Calculated properties

| Formula | Space group | System | Theory | Remark | Result |
|---|---|---|---|---|---|
| Ir2Pd2CoNi3Si4 | No. 42 | - | SevenNet-l3i5 (machine-learned potential) | - | bulk modulus B 244 GPa |
| Ta2WV3C6 | No. 2 | Ti-on-vanadium substitution (site 2 of 2), 1-in-6 replacement | SevenNet-0 (machine-learned potential) | - | substitution energy E_sub -0.98 eV |
| Pd3AgCu2 | No. 123 | neutral Cu vacancy, 24 atoms/cell | DFT (r2SCAN) | doubtful | density of states N(E) averaged over approximately EF ± 0.4 eV 1.130 states/eV per atom |
| Ag2Au6Al | No. 71 | - | EAM (force field) | - | Voigt–Reuss–Hill shear modulus 30.32 GPa; modulus of elasticity (Hill average) 84.94 GPa; maximum phonon frequency at Γ (simulation cell) 226.5 1/cm; Poisson's ratio νH in the Hill approximation 0.401; longitudinal sound velocity vl (polycrystalline) 3.426 km/s; shear sound speed (polycrystalline) 1.393 km/s |
| Sc2Zr2BiAs | No. 107 | Pb-on-Bi substitution, 1-in-5 replacement | DFT (r2SCAN) | - | a-axis lattice constant 4.097 angstrom; c lattice constant 15.77 angstrom; average bond length at the dopant site (9 nearest neighbors) 3.019 angstrom; volumetric strain based on volume per atom -0.011 % |
| Co3Si | No. 194 | Re-on-Co substitution, 1-in-18 replacement | DFT (r2SCAN) | doubtful: a missing or small moment may come from starting with too little spin, or none | a-axis lattice constant 4.931 angstrom; c lattice constant 3.942 angstrom |
| CoNi2Al2 | No. 166 | - | DFT (PBEsol) | without LO-TO splitting | highest-frequency Γ mode without LO–TO splitting 379 1/cm |
| ordered Mg0.5Hg0.5Se | No. 1 | - | evGW0@r2SCAN | - | computed largest eigenvalue gap in the neighborhood of the Fermi level 1.799 eV; computed occupied-unoccupied gap 1.799 eV |
| EuHgPb | No. 186 | - | PBEsol+SOC | doubtful: the average over energy may be far from the value at the Fermi level itself, and can even change the other way | density of states N(E) averaged over approximately EF ± 0.2 eV 1.391 states/eV per atom |
| Zr3NbGa2C2 | P3m1 | (11-20) surface, 6.5 Å film | DFT (PBEsol) | - | work function φ 3.08 eV |
| B5P2AsBiSb | No. 1 | - | DFT (LDA) | - | hole effective mass (harmonic mean over directions) 0.347 m_0 |
| Sr3Au2Ga4(010) surface | No. 12 | 9.0 Å thin film | DFT (r2SCAN) | - | surface energy 0.92 J m-2 |
| SrScCuTe3(010) surface | No. 11 | 8.4 Å thin film | DFT (LDA) | doubtful: it includes the strain energy of another functional's geometry | surface energy 0.62 J m-2 |
| FeNi5 | Cmmm | (010) surface, 20.8 Å film | DFT (r2SCAN) | - | total magnetic moment per atom 1.07 μ_B/atom |
| SrScIn(100) surface | No. 129 | 7.4 Å thin film | PET-OMAD-S (machine-learned potential) | - | surface energy 0.82 J m-2 |
| KTlO2 | R-3m | Cd substituting for Tl, 1 in 13 | DFT (PBEsol) | - | substitution energy E_sub 0.72 eV |
| Na4MgSi2Se6 | No. 5 | neutral antisite Se on the Na sublattice (site 1 of 4), 26-atom cell, μi = μi(pure element) | TM | doubtful: it includes the strain energy of another functional's geometry | defect formation energy 3.59 eV |
| Sr3SSe2 | Immm | (010) surface, 12.3 Å film | hybrid DFT (HSE06) | - | surface energy 0.37 J m-2 |
| GdTiO3 | Pnma | - | DFT (PBEsol) | doubtful | V/N 11.5 A^3/atom |
| Mg3RhCu2 | P4/mmm | (110) surface, 11.1 Å film | hybrid DFT (HSE06) | - | computed E_gap 0.00 eV |
| PuRu(110) surface | No. 221 | 4.7 Å thin film | PBEsol+SOC | doubtful | surface energy 1.38 J m-2 |
| PbZnTe2 | No. 156 | two-dimensional (2D) nanosheet, N = 2 layers | TASK | doubtful | electron affinity (EA) 3.70 eV |
| Pt5Al(010) surface | No. 65 | 17.5 Å thin film | BEEF-vdW | - | surface energy 1.64 J m-2 |
| Pd2Te2SeS(100) surface | No. 4 | 18.3 Å thin film | hybrid DFT (HSE06) | - | computed E_gap 0.00 eV |
| B2 PdIn | - | Sc-on-In substitution, 1-in-16 replacement | PET-OMat-S (machine-learned potential) | - | substitution energy E_sub -1.36 eV |
| Ag3Cu2Al2(11-20) surface | No. 160 | 5.6 Å thin film | DFT (LDA) | doubtful | density of states N(E) averaged over approximately EF ± 0.2 eV 0.309 states/eV per atom |
| VRuNiGa | No. 119 | - | hybrid DFT (HSE06) | doubtful: it includes the strain energy of another functional's geometry | heat of formation -0.47 eV atom⁻¹ |
| YRu4As2P10 | No. 1 | - | SevenNet-l3i5 (machine-learned potential) | - | V/N 16.0 A^3/atom |
| HfMoN | P4/nmm | (101) surface, 8.8 Å film | MS-B86bl | - | density of states N(E) averaged over approximately EF ± 0.2 eV 0.614 states/eV per atom |
| BaMg2P2O8 | P-3 | - | DFT (PBEsol) | - | bulk modulus B 72 GPa |
| magnesium hexafluorostannate(11-20) surface | No. 148 | 10.6 Å thin film | DFT (r2SCAN) | - | E_vac − E_VBM 9.92 eV |
| Pb7S3Se4 | C2/m | Br substituting for S (site 1 of 2), 1 in 9 | DFT (r2SCAN) | - | a-axis lattice constant 7.524 angstrom; b 4.315 angstrom; c lattice constant 24.81 angstrom; average bond length at the dopant site (6 nearest neighbors) 3.229 angstrom; volumetric strain based on volume per atom 1.324 % |